First-principles data

Formula  Symmetry  Case  Theory  Remark  Result
Ni3Bi2S2  C2/m  r²SCAN geometry, cell setting with c < b < a  HSE06 + Boltzmann transport with a constant mean free path  the same calculation in r2SCAN missed its lab check  295 K Hall concentration (unsigned, from the mean Hall coefficient) 4.07 ×10²² cm⁻³; Hall mobility per nanometre of carrier mean free path (T = 295 K) 0.717 cm2/V·s
the reaction H2* → 2 H* on Mo(110) precovered with 2.3 PhEt per nm²  -  1.75 nm² cell, PhEt: ethylbenzene  harmonic transition-state theory on RPBE//rev-vdW-DF2  it may split as it lands  lg(k_fwd/s⁻¹) at 200 °C 13.0; lg(k_fwd/s⁻¹) at 300 °C 13.1; lg(k_fwd/s⁻¹) at 400 °C 13.1
dried amorphous SiO2, with strained, exposed Si and 1.4 free OH per nm²  -  reaction [C6H5N]H* + MoO2Cl2 → [C6H5N]MoO2Cl* + HCl at a full inhibitor layer of aniline (bound by aniline → C6H6N* + H*; 1.4 per nm²), less one molecule per cell,, 1.45 nm² cell  HSE06-D3(BJ)//r2SCAN+rVV10  not checked against measurements; its electronic state is in doubt; one patch of a glass that a learned potential made; the slab has a lower form  activation barrier from the adsorbed state 1.27 eV
P in place of an interfacial Al atom in the NiAl(110)/Ru(0001) coincidence cell  -  solute coverage 1 atom per 0.93 nm², 8:15 coincidence cell, 30° rotation, Ru strained -0.2% and -2.2%  RPBE  not checked against measurements; an idealized interface, with no sites tried inside the Ru  lowest segregation energy, referenced to a substitutional site in bulk NiAl (negative values favour segregation) -0.59 eV
(10-11) twin boundary in corundum Al2O3  -  -  DFT-r2SCAN  from thin grains and few k-points, so it can be tenths of an eV off; the two grains' band edges are offset, which narrows the gap; a lower structure may exist  energy of the highest occupied state relative to the bulk valence-band top 0.38 eV; lowest empty level relative to the bottom of the bulk conduction band -0.16 eV
cluster of 4 Co atoms on the bare NiAl(110) surface  -  energetically preferred 3D or upright adsorption geometry  r2SCAN+rVV10  -  d_min(Co-Co) in the cluster 2.30 Å; nearest-neighbour distance to surface Ni 2.36 Å; cluster net charge from Bader analysis -0.61 e; μ_spin(cluster), Hirshfeld 8.2 Bohr magnetons; E_adh, frozen free-cluster reference (positive = bound) 7.65 eV
wurtzite-type CoO(0001) surface with a bridging OH coverage of 5.7 nm⁻² (model of the native oxide of Co)  -  tetrakis(dimethylamido)hafnium adsorbed on a full inhibitor layer of aniline (bound by aniline + OH* → C6H6N* + H2O; 3.6 per nm²), less one molecule per cell,, 1.40 nm² supercell  transition-state theory on r2SCAN+rVV10  not checked against measurements; with estimated vibrations  Arrhenius activation energy of molecular desorption at 250 °C 0.90 eV; log10 of the pre-exponential for desorption of the adsorbed molecule without reaction, in s⁻¹, at 250 °C 19.1; base-10 logarithm of the rate constant for desorption of the intact molecule in s⁻¹ at 150 °C 8.3; base-10 logarithm of the rate constant for desorption of the intact molecule in s⁻¹ at 250 °C 10.4; base-10 logarithm of the rate constant for desorption of the intact molecule in s⁻¹ at 350 °C 11.8
amorphous HfO2 with 6.7 OH per nm²  -  reaction O-H* + HfCp(NMe2)3 → O-Hf(C5H5)(NMe2)2* + HNMe2 (HfCp(NMe2)3 = (cyclopentadienyl)tris(dimethylamido)hafnium) at a full inhibitor layer of 2,2,6,6-tetramethyl-3,5-heptanedione (enol) (bound by Hthd + OH* → C11H19O2* + H2O; 1.7 per nm²), 1.19 nm² cell, gas at 10 Pa  transition-state theory on optB88-vdW//r2SCAN+rVV10  not checked against measurements; from a constrained structure, not a true saddle; one patch of a glass that a learned potential made; the final products' energy is unknown; with estimated vibrations  log₁₀ of the net reaction rate per surface site (s⁻¹) at 150 °C, side reactions ignored -48.7; log₁₀ of the net reaction rate per surface site (s⁻¹) at 250 °C, side reactions ignored -40.8; log₁₀ of the net reaction rate per surface site (s⁻¹) at 350 °C, side reactions ignored -35.4
zircon-type HfSiO4  -  P_i center, atoms exchanged with reservoirs of the pure elements  DFT-HSE06  a lower state may be missing; an unsure finite-size correction; not checked against measurements  formation energy (charge +5, Fermi level at VBM) -9.72 eV
nitrogen-doped ZrO2, monoclinic P21/c polymorph, 6.25% anion-site substitution, 3.12% of O sites vacant as compensation  -  variable-cell relaxation to zero stress, Zr32O58N4 supercell  r2SCAN+rVV10  not checked against measurements  Hill average of the bulk modulus, K_H 208 GPa; G_H 92 GPa
hydrogenated amorphous SiCN with 39 atomic percent hydrogen (simulated as Si36N22C28H54)  -  reaction Si-CH3 + H2 → Si-H + CH4 of one molecule with one Si-CH3 bond, after the molecule has cleaved one typical 1.87 Å bond between the attacked Si center with 2 N and 2 C ligands and a leaving C connected to 3 H and 1 Si at 107, 111 and 115 degrees to that bond  r2SCAN+rVV10  the glass is a bond-switching model  Si–H attack distance (target atom to the attacking atom of the molecule) 1.48 Å
gas-phase dissociative ionization e⁻ + Ge(dmamp) → Ge + dmamp⁺ (rearranged) + 2 e⁻  -  dmamp: 1-dimethylamino-2-methyl-2-propoxo  PBE0-D3(BJ)//ωB97X-D3(BJ)  not checked against measurements; an atom's spin-orbit lowering may be too small  thermodynamic threshold energy at 0 K 9.00 eV
amorphous TiO2 surface bearing 4.1 OH groups per nm²  -  reaction O-H* + MoO2(acac)2 → O-MoO2(acac)* + Hacac (MoO2(acac)2 = bis(acetylacetonato)dioxomolybdenum), 1.46 nm² supercell  r2SCAN+rVV10  not checked against measurements; one patch of a glass that a learned potential made  reaction energy with the products still adsorbed, referenced to the separated reactants -1.65 eV; net reaction energy with reactants and products at infinite separation -0.73 eV; reaction energy from the separated reactants to the separated products, with the surface annealed -1.31 eV; gaseous product desorption energy 0.91 eV
Ta  Im-3m  unsupported (100) film with a thickness of 0.66 nm, made, 4-atomic-layer-thick film  DFT-r2SCAN  -  density of states at the Fermi level 0.788 states/(eV atom)
(Mg_Ga + Hf_Ga) pair at the 180° (10-10) DW in wz-GaN  -  IDB* zigzag inversion boundary, net charge 0 on the defect, crystal coordinates (0.333, 0.667, 0) and (-0.667, -0.333, 0) in the non-polar parent cell, defect density on the wall 1 per 99 Å², wall moving as a whole flat front  HSE06 on r2SCAN+rVV10 geometries  not checked against measurements  overall barrier to wall passage through the defect, lower-barrier direction 3.574 eV; overall migration barrier of the domain wall past the defect in the harder direction 3.677 eV; domain-wall motion barrier without the defect, for the same wall area 3.425 eV
organosilica glass (SiCOH) with Si:CH3 = 3:2 (model composition Si27C18O45H54)  -  reaction Si-CH3 + H2S → Si-SH + CH4 of one molecule with one Si-CH3 bond, representative scissile bond of 1.84 Å, attacked Si center bearing 3 O and 1 C, departing C bearing 3 H and 1 Si, angled 111°, 111° and 111° from that bond  r2SCAN+rVV10  the glass is a bond-switching model  ZPE correction to the energy of the unreacted molecule next to the bond (relative to the free gas and bare glass) 0.08 eV; ZPE of the transition state minus that of the free gas and the empty glass 0.01 eV; ZPE correction to the reaction energy (relative to the free gas and the empty glass, by-product removed to the gas phase) 0.07 eV